Simulation summary

A15 Mo3Si in Pm-3n, iridium-on-molybdenum substitution (Ir_Mo), on 1 of 24 sublattice sites
functional: PET-MAD-S 1.6 (machine-learned potential)
substitution energy: 0.59 eV

PtTeS4 in P-1
functional: rVV10
density of states within about 0.4 eV of the Fermi energy: 0.268 states/eV per atom
arithmetic mean of the Voigt and Reuss shear moduli: 18.00 GPa
Hill Young's modulus E_H: 46.03 GPa
Hill-averaged Poisson ratio: 0.279

Ag6Pd2Mg in C2/m, (001) facet, 12.0 Å slab
functional: GGA-PBEsol
surface formation energy: 1.28 J/m²

Na2SrCoO4 in I-4, (100) surface, 11.4 Å film
functional: HISS
conduction band minimum below the vacuum level: 3.95 eV

Hf3S2SeTe3 in P31m, sheet, 1 layer
functional: LDA
density of states within about 0.2 eV of the Fermi energy: 0.231 states/eV per atom

FeSeS in P213, (001) facet, 11.0 Å slab
functional: r2SCAN+rVV10
conduction band minimum below the vacuum level: 4.26 eV

VTiCrSe4 in P1, neutral selenium vacancy (Vac_Se) (next to 1 Cr, 2 Ti and 1 V), 35-atom simulation cell, with respect to the elemental phases
functional: r2SCAN+rVV10
remark: doubtful: it includes the strain energy of another functional's geometry
defect formation energy: 3.57 eV

Mn2MgP2O8F2 in P1, neutral manganese vacancy (V_Mn) (site 2 of 2), supercell size: 30 atoms
functional: B1WC
calculated maximum gap around the Fermi energy: 1.394 eV
calculated highest occupied to lowest unoccupied eigenvalue gap: 1.394 eV
net magnetic moment of the simulation cell (spin only): 9 μB
largest on-site spin moment: 2.950 μB

InAg6Ni3Sb in Cm
functional: HSE06
mean atomic volume: 16.4 A^3/atom

ZrSeTe in P63mc, 2D sheet, 5 layers thick
functional: r²SCAN
conduction band minimum below the vacuum level: 4.97 eV

Ga6InP7 in P1, neutral phosphorus vacancy (V_P) (site 3 of 4), supercell size: 28 atoms
functional: DD-r2SCANH
remark: doubtful: the run may have ended in a false, metastable or unconverged electronic or spin state
calculated maximum gap around the Fermi energy: 1.311 eV
net magnetic moment of the simulation cell (spin only): 0.000 μB
largest on-site spin moment: 0.000 μB

rock-salt CrN, aluminum-on-chromium substitution (Al_Cr), 6.25% Al substitution
functional: HSE06
remark: not the ground state
density of states within about 0.4 eV of the Fermi energy: 0.029 states/eV per atom
DOS spin polarization near E_F: 83.85 %
net magnetic moment of the simulation cell (spin only): 45 μB
largest on-site spin moment: 2.683 μB

SnPbS2, slab cut parallel to the (10-10) plane, ~8 Å thick ({211} of the parent cubic lattice), outermost Pb replaced by Hg
functional: LDA
ionization potential: 5.03 eV

Cd2ZnMg3S3Se3 in Cm
functional: HSE06
calculated E_gap: 2.71 eV

Au6NiMg in P4/mmm, neutral gold on the nickel site (Au_Ni), supercell size: 32 atoms
functional: GAM
density of states within about 0.4 eV of the Fermi energy: 0.402 states/eV per atom

V2Ga2O7 in C2/m
functional: r²SCAN
a: 6.039 Å
b-axis length: 8.481 Å
lattice constant c: 5.043 Å
mass per unit volume: 4.622 g/cc
mean distance to the closest neighbouring atom: 1.813 Å
conventional unit cell angle β: 100.6 degrees

NbTa2Sb in P42/mmc, chromium-on-niobium substitution (Cr_Nb), on 1 of 8 sublattice sites
functional: PET-OMat-S (machine-learned potential)
substitution energy: 0.96 eV

HfCuNS in R-3m, (11-20) facet, 3.6 Å slab
functional: HSE12
ionization potential: 6.05 eV

MgN6 in Fddd
functional: GGA-PBEsol
remark: doubtful: it relaxed to a cell whose proportions differ from the given one's by over 8%
aggregate shear-wave velocity V_S: 2.110 km s⁻¹
Debye temperature derived from elastic moduli: 267.8 K

SnPtTi6 in Pm-3, zinc-on-platinum substitution (Zn_Pt), on 1 of 4 sublattice sites
functional: r²SCAN
a: 5.124 Å
doped-site bond distance d_avg, averaged over the 12 nearest neighbours: 2.881 Å
ΔV_atom/V_atom: 0.308 %

Au2Ca4Sr in P21/m, (100) facet, 7.6 Å slab
functional: GGA-PBEsol
surface formation energy: 0.62 J/m²

Al3Ga5As7Sb in Pm
functional: AK13
calculated maximum gap around the Fermi energy: 1.183 eV
calculated highest occupied to lowest unoccupied eigenvalue gap: 1.183 eV

Ga2CdZn3N2O4 in P1
functional: HSE06
calculated E_gap: 2.20 eV

Cu2AgLa8 in C2/m, (110) facet, 14.8 Å slab
functional: HISS
density of states within about 0.2 eV of the Fermi energy: 0.888 states/eV per atom